Compound & Symmetry & Functional & Ratio of the Gutzwiller effective mass to the band mass & Sommerfeld coefficient γ per formula unit in the Gutzwiller approximation [mJ/(mol K²)] & √⟨m_z²⟩ on the most magnetic site (DFT+Gutzwiller) [μ_B] \\
\hline
Hf4CoN2 & No. 63 & r2SCAN+Gutzwiller & 1.04 & 7.4 & 1.29 \\
Ti4VBi2 & I4/mcm & r2SCAN+Gutzwiller & 1.10 & 14.3 & 1.78 \\
BaNi2P2 & I4/mmm & r2SCAN+Gutzwiller & 1.03 & 6.4 & 0.85 \\